According to r²SCAN+rVV10, the reaction Si-O + CH3OH → Si-OCH3 + H-O of one molecule with one Si-O bond in borophosphosilicate glass with three B and two P to 14 Si (modelled as Si28B6P4O75) (at one 1.62 Å bond picked as typical, with the attacked Si bonded to 4 O, and the leaving O to 2 Si at an angle of 143° to the bond, in the product) (remark: the glass is a bond-switching model) has a Si–O distance for the scissile bond (attacked to departing atom) of 3.59 Å, an internuclear distance r between the attacked silicon and the oxygen of the attacking molecule of 1.63 Å, a distance between the attacking molecule's oxygen and the transferring hydrogen of 2.28 Å and a distance between the leaving O and the transferred H of 0.96 Å.